DFT results

Te in place of P at the interface of TiN(001) on InP(001), 1.43×10¹⁴ per cm² / DFT-r2SCAN (remark: a lone dopant may differ; an idealized interface; this method failed its lab check on Si and Ge) / energy change on moving the impurity from the main interface site to the P site in the bulk of InP: 1.33 eV / energy at the P site in the seventh atomic layer of InP relative to the main interface site: 1.14 eV / energy to move the dopant from the main interface site to the P site in the third atomic layer of InP: 0.79 eV / impurity energy on the P sublattice in the first atomic plane of InP, referenced to the principal interfacial site: 0.00 eV
tetragonal CdSnAs<sub>2</sub>(100) covered by tetragonal TiAl(110) / r²SCAN+rVV10 / closest atomic contact across the interface: 2.46 Å / interface dipole barrier: -0.31 eV
monoclinic HfS<sub>3</sub>(001) covered by tetragonal TiGa<sub>3</sub>(112) / r²SCAN+rVV10 / closest atomic contact across the interface: 2.38 Å / interface dipole barrier: -0.79 eV
Sc_Al, Sc_Ga or Sc_In at the In<sub>0.5</sub>Al<sub>0.5</sub>P/In<sub>0.5</sub>Ga<sub>0.5</sub>P(001) interface, 0.78×10¹⁴ cm⁻² / DFT-r2SCAN / ΔE<sub>seg</sub> (In<sub>0.5</sub>Ga<sub>0.5</sub>P bulk → interface): -0.02 eV / ΔE<sub>seg</sub> (In<sub>0.5</sub>Al<sub>0.5</sub>P bulk → interface): -0.04 eV / change in the band discontinuities ΔE<sub>v</sub> and ΔE<sub>c</sub> (In<sub>0.5</sub>Al<sub>0.5</sub>P minus In<sub>0.5</sub>Ga<sub>0.5</sub>P): 0.01 eV
substitutional Te on the N site at the Al<sub>0.25</sub>Ga<sub>0.75</sub>N/GaN(0001) interface, 2.85×10¹⁴ cm⁻² / DFT-r2SCAN / ΔE<sub>seg</sub> (GaN bulk → interface): -0.02 eV / ΔE<sub>seg</sub> (Al<sub>0.25</sub>Ga<sub>0.75</sub>N bulk → interface): -0.29 eV / partition energy E<sub>part</sub> (in Al<sub>0.25</sub>Ga<sub>0.75</sub>N − in GaN): 0.27 eV / change in the band discontinuities ΔE<sub>v</sub> and ΔE<sub>c</sub> (Al<sub>0.25</sub>Ga<sub>0.75</sub>N minus GaN): 0.15 eV
Y<sub>0.8</sub>Mg<sub>0.2</sub>O<sub>1.4</sub>/GaN heterojunction / dielectric-dependent PBE0 (remark: a learned potential made the glass) / calculated band-gap energy of the gate insulator: 5.812 eV
orthorhombic Bi<sub>2</sub>SiO<sub>5</sub>(110)/cubic Cu<sub>3</sub>NbS<sub>4</sub>(110) stack / r²SCAN+rVV10 with HSE06 band edges / E<sub>v</sub>(Bi<sub>2</sub>SiO<sub>5</sub>) - E<sub>v</sub>(Cu<sub>3</sub>NbS<sub>4</sub>): -1.08 eV
SiO<sub>2</sub> with an AlTi overlayer / DFT-r2SCAN (remark: a learned potential made the glass) / metal gate effective work function: 4.082 eV / Φ<sub>m</sub>,vac (separated metal slab): 4.020 eV
Cd on top of AlN(000-1) / r²SCAN with HSE06 band edges (remark: this method failed its lab check) / electron Schottky barrier: 3.84 eV / hole Schottky barrier: 1.77 eV
crystalline Ta on amorphous ZrO2 with 2 O/nm² between them / DFT-r2SCAN (remark: a learned potential made the glass) / Φ<sub>m</sub>,vac (separated metal slab): 4.771 eV / work of separation with slabs frozen at the interface geometry: 3.715 J m⁻²
HfO<sub>2</sub> with a crystalline VN overlayer / DFT-r2SCAN (remark: a learned potential made the glass; this method failed its lab check) / metal gate effective work function: 4.010 eV
SiO<sub>2</sub>(110) (I-42d) covered by rhombohedral BaSiF<sub>6</sub>(10-10) / r²SCAN+rVV10 / closest atomic contact across the interface: 1.59 Å
orthorhombic In<sub>4</sub>Te<sub>3</sub>(100)/orthorhombic GeSe(100) stack / r²SCAN+rVV10 with HSE06 band edges / E<sub>v</sub>(In<sub>4</sub>Te<sub>3</sub>) - E<sub>v</sub>(GeSe): 0.89 eV / E<sub>c</sub>(In<sub>4</sub>Te<sub>3</sub>) - E<sub>c</sub>(GeSe): 0.02 eV
amorphous Hf2Pr2O7 on GaN / r²SCAN with hybrid band edges (remark: a learned potential made the glass; this method failed a lab check: barrier for electrons; 4f levels left out) / conduction band offset (Hf<sub>2</sub>Pr<sub>2</sub>O<sub>7</sub> relative to GaN): 1.602 eV
hexagonal BN(0001) covered by cubic Pb(100) / r²SCAN+rVV10 with HSE06 band edges (remark: this method failed a lab check: a barrier's change between two metals on one substrate) / electron Schottky barrier: 2.35 eV / hole Schottky barrier: 3.17 eV
tetragonal MgTa<sub>2</sub>O<sub>6</sub>(101) covered by cubic LuMg(111) / r²SCAN+rVV10 (remark: this method failed a lab check: work of separation) / work of interfacial separation: 2.33 J m⁻²
AgMg(110)/ZrO<sub>2</sub>(110) (polar orthorhombic hafnia structure) / r²SCAN+rVV10 (remark: this method failed a lab check: a work of adhesion's change between two substrates) / work of separation (WoS): 1.47 J m⁻² / W<sub>ad</sub> (capped at 2γ_metal): 1.47 J m⁻² / contact angle: 70 deg
orthorhombic Si<sub>2</sub>N<sub>2</sub>O(110)/cubic In<sub>2</sub>O<sub>3</sub>(100) stack / r²SCAN+rVV10 with HSE06 band edges / E<sub>v</sub>(Si<sub>2</sub>N<sub>2</sub>O) - E<sub>v</sub>(In<sub>2</sub>O<sub>3</sub>): 1.37 eV / E<sub>c</sub>(Si<sub>2</sub>N<sub>2</sub>O) - E<sub>c</sub>(In<sub>2</sub>O<sub>3</sub>): 5.41 eV
Nb<sub>0.8</sub>Si<sub>0.2</sub>O<sub>1.75</sub>N<sub>0.44</sub>/4H-SiC heterojunction / r²SCAN with hybrid band edges (remark: a learned potential made the glass; this method failed a lab check: barrier for electrons) / conduction band offset (Nb<sub>0.8</sub>Si<sub>0.2</sub>O<sub>1.75</sub>N<sub>0.44</sub> relative to 4H-SiC): -0.286 eV
tetragonal AgInS<sub>2</sub>(110) covered by cubic AlAs(110) / r²SCAN+rVV10 / work of separation (WoS): 1.61 J m⁻² / minimum atom–atom separation across the interface: 2.27 Å / interface dipole potential step: -0.06 eV
HfSSe on InSe / HSE06 with r²SCAN's spin-orbit shift / calculated band gap of InSe: 2.388 eV / calculated band gap of HfSSe: 1.411 eV
Mo(110)/LiTaO<sub>3</sub>(10−10) (lithium niobate type) / r²SCAN+rVV10 with HSE06 band edges / electron Schottky barrier: 0.93 eV
Cmcm InBr(010) on R-3m YOF(0001) / r²SCAN+rVV10 / work of interfacial separation: 0.28 J m⁻² / closest atomic contact across the interface: 3.05 Å / interface dipole barrier: -0.05 eV
Ba<sub>0.5</sub>Pb<sub>0.5</sub>HfO<sub>3</sub>/Sr<sub>0.5</sub>Pb<sub>0.5</sub>Hf<sub>0.75</sub>Sn<sub>0.25</sub>O<sub>3</sub> heterojunction, coherently strained to (001)-oriented Sr<sub>0.5</sub>Pb<sub>0.5</sub>Hf<sub>0.75</sub>Sn<sub>0.25</sub>O<sub>3</sub> / a dielectric-dependent hybrid+SOC / E<sub>v</sub>(Ba<sub>0.5</sub>Pb<sub>0.5</sub>HfO<sub>3</sub>) - E<sub>v</sub>(Sr<sub>0.5</sub>Pb<sub>0.5</sub>Hf<sub>0.75</sub>Sn<sub>0.25</sub>O<sub>3</sub>): -0.163 eV / calculated band gap of Ba<sub>0.5</sub>Pb<sub>0.5</sub>HfO<sub>3</sub>: 4.350 eV / calculated band gap of Sr<sub>0.5</sub>Pb<sub>0.5</sub>Hf<sub>0.75</sub>Sn<sub>0.25</sub>O<sub>3</sub>: 4.365 eV